CdMgSSe (P3m1, no. 156), uniaxial [11-20] strain of +1.2%
functional: PBEsol+D3(BJ)
harmonic average of the effective mass of holes over crystal directions: 0.475 m₀

Hf2ZrSnSe8, sheet, +1% biaxial strain in its plane
functional: PET-OMat-S (machine-learned potential)
elastic strain energy: 1.851 meV/atom
average in-plane stress (tensile positive): 0.689 N/m

SnSi<sub>7</sub> (P-43m, no. 215)
functional: GW (G0W0@PBE)
calculated minimum direct band gap: 0.679 eV

ζ′-SnAu<sub>5</sub>, uniaxial [1-100] strain of -3%
functional: DFT-PBE
average transverse strain: 1.270 %

wurtzite beryllium telluride, ε<sub>biax</sub> = -3.6% in the (0001) plane
functional: GFN1-xTB (tight binding)
mean atomic volume: 20.2 A^3/atom

TiHf<sub>2</sub>SiO<sub>8</sub> (I-4m2, no. 119)
functional: DFT-PBEsol
mean atomic volume: 11.3 A^3/atom

SnHf<sub>3</sub>O<sub>8</sub> (Amm2, no. 38)
functional: DFT-PBEsol
E<sub>f</sub>: -3.13 eV atom⁻¹

Rh<sub>2</sub>CuO<sub>4</sub> (Fd-3m, no. 227)
functional: AM05
remark: doubtful
electronic DOS in a window of about ±0.4 eV centered on the Fermi energy: 0.656 states/eV per atom
spin polarisation of the electronic states near the Fermi level: -16.12 %

Cu2AsBr (P3m1), +3% uniaxial strain along [11-20]
functional: WC
electronic DOS in a window of about ±0.2 eV centered on the Fermi energy: 0.342 states/eV per atom
avg. Fermi velocity v<sub>F</sub>: 5.197 10⁵ m/s

Sr<sub>3</sub>AsBi (Pm-3m, no. 221)
functional: DFT-PBE
E<sub>f</sub>: -0.88 eV atom⁻¹

Mo<sub>3</sub>S<sub>4</sub>Se<sub>2</sub> (P-3m1, no. 164)
functional: rVV10
mean atomic volume: 19.3 A^3/atom

WP (P-6m2)
functional: DFT-PBE
ρ: 12.16 g/cm3
average distance from each atom to its closest neighbor: 2.469 angstrom
a: 3.247 angstrom
c: 3.214 angstrom
mean bond length between the W site and its 6 nearest neighbours: 2.469 angstrom
experimental value: WP (MnP type, Pnma): density 12.06 g/cm³ (direct density measurement)

SnAuCu (I4/mmm, no. 139), ε<sub>biax</sub> = -3% in the (110) plane
functional: DFT-PBE
out-of-plane strain normal to (110): 4.395 %

Ti<sub>4</sub>O<sub>7</sub>Te (Pmm2, no. 25)
functional: DFT-PBEsol
ρ: 4.369 g/cm3
average distance from each atom to its closest neighbor: 1.948 angstrom
a: 3.001 angstrom
b: 3.759 angstrom
c: 14.52 angstrom
average distance from the Ti site to the atoms in its nearest-neighbour shell: 2.058 angstrom

MnCdSe<sub>2</sub> (Pm, no. 6), ε<sub>biax</sub> = +2% in the (100) plane
functional: DFT (r2SCAN)
magnetic moment per atom: 0.00 μB per atom

MgCd2Zn2O5 (C2/m)
functional: MACE-MPA-0 (machine-learned potential)
shear modulus (VRH average): 53.91 GPa
Young's modulus (Voigt–Reuss–Hill average): 143.6 GPa
ν (Hill average): 0.332
longitudinal wave speed c<sub>L</sub> in a polycrystal: 5.683 km s⁻¹
transverse wave speed c<sub>T</sub> in a polycrystalline solid: 2.851 km s⁻¹
θ<sub>D</sub> from elastic constants: 421.6 K